Computed values

## cassiterite (tin(IV) oxide), Tc_{Sn} center, charge +1, spin 1, about C2h symmetry, nucleus: O with 3 Sn at 2.05 to 2.08 Å, 3.79 Å from the atom with the most spin, mean of 4 alike
HSE06 results
atomic p spin population ρ_p (PAW sphere): 0.007 electrons

## amorphous In-Ga-O with In:Ga = 1:2, O atom (bonded to 2 In and 1 Ga at 1.81 to 2.35 Å), non-defective cell, melt-quench realization 7
r2SCAN with semicore states results
remark: such values missed their lab check; a learned potential made the glass; the sign means little, as η is near 1
¹⁷O quadrupole coupling constant (C_Q): 4.64 MHz